formula & space group & system & functional & result \\
\hline
SrPtCu4 & P-6m2 & Au substituting for Cu (6-fold site), 1 in 24 & DFT-PBEsol & electronic DOS in a window of about ±0.4 eV centered on the Fermi energy 0.294 states/eV per atom \\
TiAu2Al & Fm-3m & Ag substituting for Au, 1 in 16 & r2SCAN+rVV10+SOC & electronic DOS in a window of about ±0.4 eV centered on the Fermi energy 0.520 states/eV per atom \\
IrCa$_{4}$ & #221 & cobalt incorporated on the iridium sublattice, substitution level 1/8 & DFT-HSE06 & electronic DOS in a window of about ±0.4 eV centered on the Fermi energy 0.519 states/eV per atom \\
Sn$_{3}$GaSc$_{2}$ & #141 & - & DFT-PBEsol & electronic DOS in a window of about ±0.4 eV centered on the Fermi energy 0.484 states/eV per atom; G$_{VRH}$ 47.88 GPa; Hill Young's modulus E$_{H}$ 118.1 GPa; C$_{11}$ 129.9 GPa; C$_{12}$ 72.96 GPa; C$_{13}$ 33.98 GPa \\
Co$_{4}$Zr$_{3}$Hf$_{3}$Si$_{6}$ & #38 & gold incorporated on the cobalt sublattice (site 2 of 2), substitution level 1/12 & r2SCAN-L & electronic DOS in a window of about ±0.4 eV centered on the Fermi energy 0.704 states/eV per atom \\
CrIr8 & I4/mmm & - & DFT-PBEsol & electronic DOS in a window of about ±0.4 eV centered on the Fermi energy 0.846 states/eV per atom \\
Ta$_{3}$B$_{2}$ & #127 & silver incorporated on the tantalum sublattice (6-fold site), substitution level 1/24 & DFT-PBEsol & electronic DOS in a window of about ±0.4 eV centered on the Fermi energy 0.318 states/eV per atom \\
Y4Pd3Cu & Pmm2 & La substituting for Y (next to 7 Pd), 1 in 16 & r2SCAN+SOC & electronic DOS in a window of about ±0.4 eV centered on the Fermi energy 0.650 states/eV per atom \\
Hf5CuPb3 & P63/mcm & - & DFT-r2SCAN & electronic DOS in a window of about ±0.4 eV centered on the Fermi energy 0.677 states/eV per atom \\
Al$_{9}$NiTi$_{2}$Pt$_{3}$ & #146 & - & DFT-r2SCAN & electronic DOS in a window of about ±0.4 eV centered on the Fermi energy 0.462 states/eV per atom; PtNiAl$_{3}$–PtTiAl$_{3}$ mixing energy (P3m1 endmembers as reference) 63.20 meV atom⁻¹ \\
TaNb2As & I-4 & - & optB88-vdW & electronic DOS in a window of about ±0.4 eV centered on the Fermi energy 0.700 states/eV per atom \\
Al$_{5}$Ni$_{2}$Ti & #10 & indium incorporated on the aluminum sublattice (site 3 of 4), substitution level 1/20 & DFT (LDA) & electronic DOS in a window of about ±0.4 eV centered on the Fermi energy 0.626 states/eV per atom \\
Cu$_{2}$MgCa$_{2}$ & #164 & aluminum incorporated on the magnesium sublattice, substitution level 1/6 & DFT (LDA) & electronic DOS in a window of about ±0.4 eV centered on the Fermi energy 0.673 states/eV per atom \\
NiAs-type titanium(II) selenide & - & scandium incorporated on the titanium sublattice, substitution level 1/18 & DFT-HSE06 & electronic DOS in a window of about ±0.4 eV centered on the Fermi energy 0.460 states/eV per atom \\
La$_{4}$SbAs$_{2}$Te & #10 & - & r2SCAN+D3(BJ) & electronic DOS in a window of about ±0.4 eV centered on the Fermi energy 0.303 states/eV per atom \\
NiPd$_{2}$ & #12 & gold incorporated on the palladium sublattice (12-fold site), substitution level 1/24 & DFT-PBEsol & electronic DOS in a window of about ±0.4 eV centered on the Fermi energy 1.528 states/eV per atom; spin polarization near the Fermi level -46.40 %; net spin magnetisation per cell 16.18 Bohr magnetons; largest on-site spin moment 0.882 Bohr magnetons \\